{"compound": "(001) eta-Sn4Au surface", "space_group": "Ccce, No. 68", "system": "d_slab = 9.8 Å", "method": "DFT-PBEsol", "work function [eV]": 4.39}